Simulation summary

We ran vdW-DF2 on the (10-10) surface of hexagonal CoRh (#194) (9.0-Å-thick slab) and found that its density of states within about 0.2 eV of the Fermi energy is 1.430 states/eV per atom, its spin polarization near the Fermi level is -36.47 % and its largest local magnetic moment (spin contribution) is 1.864 Bohr magnetons.